DFT results

Q: What does rev-vdW-DF2 give for scission of surface-bound CCHCHCHCO into surface-bound CHCHCHC and CO on Rh(100) (remark: this method missed its lab check)?
A: The activation energy from the adsorbed reactant is 0.38 eV.

Task: estimate the r2SCAN+rVV10//rev-vdW-DF2 result for the bond scission CH₃CH(CH₃)OH(a) → CH₃CH(CH₂)OH(a) + H(a) on Ru(0001) with an ethylbenzene adlayer of 1.3 molecules/nm² (1.59 nm² cell, PhEt: ethylbenzene) (remark: the same calculation in rev-vdW-DF2 missed its lab check on clean surfaces' barriers).
Answer: activation energy from the adsorbed reactant 0.69 eV

Q: What does RPBE//rev-vdW-DF2 give for CH₂C(O)CC(CH)O(a) → CH₂C(O)CCO(a) + CH(a) on oxygen-precovered iridium (211) at 3.7 O nm⁻² (surface cell area 1.09 nm²)?
A: The activation energy from the adsorbed reactant is 1.16 eV, the E_TS − E(separately adsorbed products) is 1.65 eV and the transition-state energy relative to that on the clean surface, both referenced to the gas phase is 1.54 eV.

Q: What does optB88-vdW//rev-vdW-DF2 give for the reaction CoCl* → Co* + Cl* on Co/Si-terminated CoSi2(110) (remark: the same calculation in rev-vdW-DF2 missed its lab check)?
A: The activation energy from the adsorbed reactant is 0.00 eV.

Task: estimate the r2SCAN+rVV10//rev-vdW-DF2 result for the reaction cyclo[CH2CH2CH2CH2CH2]* → cyclo[CH2CH2CH2CH2CH]* + H* on Al/Ru-terminated RuAl(110) (remark: the same calculation in rev-vdW-DF2 missed its lab check; the slab's lower magnetic state isn't used).
Answer: activation energy from the adsorbed reactant 0.68 eV and transition-state energy referenced to the vapour-phase reactant -0.14 eV

Task: estimate the RPBE//rev-vdW-DF2 result for MoOCl₄* → MoCl₄* + O* on Mo(321) precovered with 5.4 Al/nm² (surface cell area 1.11 nm²) (remark: an adsorbed state may be short-lived; it may split as it lands).
Answer: activation energy from the adsorbed reactant 0.14 eV

Task: estimate the optB88-vdW//rev-vdW-DF2 result for the reaction Al(CH3)2F* → Al(CH3)2* + F* on Al-terminated NiAl(100) (remark: the same calculation in rev-vdW-DF2 missed its lab check).
Answer: activation energy from the adsorbed reactant 0.46 eV and transition-state energy referenced to the vapour-phase reactant -1.45 eV